[r²SCAN+rVV10] (10-14) surface of CoCl2, top Co atom (originally bonded to 5 Cl) carrying 1 NMe3, simulation cell with a 1.49 nm² cross-section parallel to the surface: Bader atomic charge of Co = 1.23 e, sum of the Bader charges of the ligands = 0.13 e, Co atom outward displacement = 0.48 Å, minimum bond length of the Co atom to the surface = 2.39 Å, remaining back-bond count of the Co atom to the surface = 5